DFT results

| Crystal | Case | Theory | Remark | Result |
|---|---|---|---|---|
| 3C-SiC (F-43m) with Ga on 3.12% of the C sites (1.5×10²¹ cm⁻³) | periodic array of neutral dopants, at the undoped r2SCAN lattice, no spin-orbit coupling | LAK on r2SCAN geometries | not checked against measurements | shift of the conduction band edge on doping (aligned at the host's cores) 0.016 eV; spectral weight kept by the conduction band edge 96 %; share of the conduction band edge on Ga 3.1 %; spin splitting of the conduction band edge (minority minus majority) 0.013 eV |
| R3m-phase InGaZnO₄ doped on the Zn site at La/(La + Zn) = 25 at.% (3.1×10²¹ La atoms/cm³) | Ga and Zn ordered into separate layers, periodic impurities in the neutral charge state, lattice vectors from r2SCAN before doping, SOC off | TASK on r2SCAN geometries | not checked against measurements | shift of the conduction band edge on doping (aligned at the host's cores) -0.056 eV; spectral weight kept by the conduction band edge 88 %; share of the conduction band edge on La 2.7 % |
| hexagonal SiC (4H, P6₃mc) with 3.0×10²¹ In atoms/cm³ occupying 6.25% of the Si positions | neutral dopants periodically arranged on hexagonal sites (4 C neighbors, symmetry 3m), undoped lattice constants from r2SCAN, SOC omitted | HSE06 on r2SCAN geometries | not checked against measurements; another form is close in energy, and other methods may prefer it; its carriers are neither clearly free nor bound | shift of the conduction band edge on doping (aligned at the host's cores) 0.204 eV; spectral weight kept by the conduction band edge 92 %; share of the conduction band edge on In 4.4 %; spin splitting of the conduction band edge (minority minus majority) 0.031 eV |
| 4H-SiC (P63mc) at a substitutional Sb doping level of 7.6×10²⁰/cm³ (1.56% of C lattice sites) | neutral dopants periodically arranged on hexagonal sites (4 Si neighbors, symmetry 3m), undoped lattice constants from r2SCAN, SOC omitted | HSE06 on r2SCAN geometries | not checked against measurements; another form is close in energy, and other methods may prefer it | shift of the conduction band edge on doping (aligned at the host's cores) -0.109 eV; spectral weight kept by the conduction band edge 89 %; share of the conduction band edge on Sb 2.8 % |
| hexagonal SiC (4H, P6₃mc) with 1.3×10²¹ Sn atoms/cm³ occupying 2.78% of the C positions | neutral dopants periodically arranged on hexagonal sites (4 Si neighbors, symmetry 3m), undoped lattice constants from r2SCAN, SOC omitted | TASK on r2SCAN geometries | not checked against measurements; another form is close in energy, and other methods may prefer it | shift of the conduction band edge on doping (aligned at the host's cores) -0.088 eV; spectral weight kept by the conduction band edge 91 %; share of the conduction band edge on Sn 5.5 % |
| F-43m 3C-SiC with 1.56% B occupancy of the C site (7.6×10²⁰ cm⁻³) | periodic charge-neutral doping, pristine r2SCAN lattice constants, SOC not included | LAK on r2SCAN geometries | not checked against measurements; its carriers are neither clearly free nor bound | shift of the conduction band edge on doping (aligned at the host's cores) 0.032 eV; spectral weight kept by the conduction band edge 100 %; share of the conduction band edge on B 0.4 %; spin splitting of the conduction band edge (minority minus majority) -0.001 eV |
| R3m-phase InGaZnO₄ doped on the Zn site at Ge/(Ge + Zn) = 25 at.% (3.1×10²¹ Ge atoms/cm³) | Ga and Zn ordered into separate layers, periodic impurities in the neutral charge state, lattice vectors from r2SCAN before doping, SOC off | LAK on r2SCAN geometries | not checked against measurements | shift of the conduction band edge on doping (aligned at the host's cores) -0.378 eV; spectral weight kept by the conduction band edge 93 %; share of the conduction band edge on Ge 5.4 % |
| 4H-SiC (P63mc) with Ga on 6.25% of the Si sites (3.0×10²¹ cm⁻³) | periodic array of neutral dopants, site beside 4 C (hexagonal), at the undoped r2SCAN lattice, site symmetry 3m, no spin-orbit coupling | TASK on r2SCAN geometries | not checked against measurements; another form is close in energy, and other methods may prefer it; its carriers are neither clearly free nor bound | shift of the conduction band edge on doping (aligned at the host's cores) 0.215 eV; spectral weight kept by the conduction band edge 96 %; share of the conduction band edge on Ga 2.4 % |